Simulation summary

InGaZnO$_{4}$ with an amorphous structure, Ga atom (bonded to 4 O; to 5 O without the defect; 2.30 Å from the defect) at an O vacancy (charge +2; the missing O was bonded to 1 In, 1 Ga and 1 Zn; nearest metals Ga at 2.3 Å, In at 2.5 Å, Zn at 2.7 Å, Ga at 2.7 Å and Ga at 3.2 Å) by HSE06 on r2SCAN geometries (remark: such values missed their lab check; a learned potential made the glass) → ⁷¹Ga quadrupolar coupling constant C_Q 16.3 MHz